Computed values

Q: What does r2SCAN give for U<sub>2</sub>PtSi<sub>2</sub> (uranium platinum silicide) in #12?
A: The ⟨q<sub>Bader</sub>⟩(U) is 1.09 e, the ⟨q<sub>Bader</sub>⟩(Pt) is -1.85 e and the ⟨q<sub>Bader</sub>⟩(Si) is -0.16 e.